compound; symmetry; case; theory; remark; highest Γ-point phonon frequency [cm^-1]
antiperovskite La3InO; Pm-3m; at 1 GPa; r2SCAN; without LO-TO splitting; 341
In2LiPt; #225; -; r2SCAN; without LO-TO splitting; 300
NaLiGa2S4; I-4; -; r2SCAN; without LO-TO splitting; 365
GeLa2Ni3; #187; (0001)-plane biaxial strain: -1%; PBEsol; without LO-TO splitting; 264